First-principles data

[r²SCAN] monoclinic AlO4Ru (P2/c, #13): bulk modulus K = 234 GPa